Crystal; System; Functional; Remark; Result
gas-phase reaction BMe3(PMe3) → BMe3 + PMe3; -; a collision-limit estimate on PBE0-D3(BJ); not checked against measurements; "log10 of an upper bound on the high-pressure rate constant in s⁻¹ (200 °C) 10.2; log10 of an upper bound on the high-pressure rate constant in s⁻¹ (300 °C) 11.7; log10 of an upper bound on the high-pressure rate constant in s⁻¹ (400 °C) 12.7"
gas-phase reaction Ba(guan)2 → Ba(guan) + guan; guan: N,N'-diisopropyl-2-dimethylamidoguanidinato; a collision-limit estimate on PBE0-D3(BJ); not checked against measurements; "log10 of an upper bound on the high-pressure rate constant in s⁻¹ (200 °C) -19.7; log10 of an upper bound on the high-pressure rate constant in s⁻¹ (300 °C) -12.6; log10 of an upper bound on the high-pressure rate constant in s⁻¹ (400 °C) -7.6"
gas-phase reaction BBr3(OMe2) → BBr3 + Me2O; -; a collision-limit estimate on PBE0-D3(BJ); not checked against measurements; log10 of an upper bound on the high-pressure rate constant in s⁻¹ (200 °C) 12.6
the gas-phase reaction TiCl3(dmp) → TiCl3 + dmp; dmp: 3-dimethylaminopropyl; a collision-limit estimate on r2SCAN-D4//PBE0-D3(BJ); not checked against measurements; "log10 of an upper bound on the high-pressure rate constant in s⁻¹ (200 °C) -8.5; log10 of an upper bound on the high-pressure rate constant in s⁻¹ (300 °C) -3.4; log10 of an upper bound on the high-pressure rate constant in s⁻¹ (400 °C) 0.2"
gas-phase reaction Zr(NMe2)3(NEtMe) → Zr(NMe2)2(NEtMe) + NMe2; -; a collision-limit estimate on PBE0-D3(BJ); not checked against measurements; "log10 of an upper bound on the high-pressure rate constant in s⁻¹ (200 °C) -18.9; log10 of an upper bound on the high-pressure rate constant in s⁻¹ (300 °C) -12.1; log10 of an upper bound on the high-pressure rate constant in s⁻¹ (400 °C) -7.3"
the gas-phase reaction Cr(nacnac)3 → Cr(nacnac)2 + nacnac; nacnac: N,N'-dimethyl-2,4-pentanediiminato; a collision-limit estimate on ωB97M-V//PBE0-D3(BJ); not checked against measurements; "log10 of an upper bound on the high-pressure rate constant in s⁻¹ (200 °C) -9.7; log10 of an upper bound on the high-pressure rate constant in s⁻¹ (300 °C) -4.0; log10 of an upper bound on the high-pressure rate constant in s⁻¹ (400 °C) 0.0"
gas-phase reaction SeMe(OiPr) → SeMe + OiPr; -; a collision-limit estimate on CCSD(T)//PBE0-D3(BJ); not checked against measurements; "log10 of an upper bound on the high-pressure rate constant in s⁻¹ (200 °C) -7.0; log10 of an upper bound on the high-pressure rate constant in s⁻¹ (300 °C) -2.6; log10 of an upper bound on the high-pressure rate constant in s⁻¹ (400 °C) 0.6"
the gas-phase reaction WMeCl5 → WCl5 + Me; -; a collision-limit estimate on PBE0-D3(BJ); "not checked against measurements; spin-orbit coupling is treated only roughly"; "log10 of an upper bound on the high-pressure rate constant in s⁻¹ (200 °C) 7.4; log10 of an upper bound on the high-pressure rate constant in s⁻¹ (300 °C) 9.2; log10 of an upper bound on the high-pressure rate constant in s⁻¹ (400 °C) 10.5"